Task: estimate the PBEsol result for Pd5Cd4Si in #123.
Answer: enthalpy of formation -0.47 eV/atom

Task: estimate the r2SCAN result for Ra2BiNbO6 in #148.
Answer: enthalpy of formation -2.64 eV/atom

Task: estimate the r2SCAN result for Ca2HfTiO6 in P21/c.
Answer: enthalpy of formation -3.54 eV/atom

Task: estimate the r2SCAN result for Zr3As in #62.
Answer: enthalpy of formation -0.80 eV/atom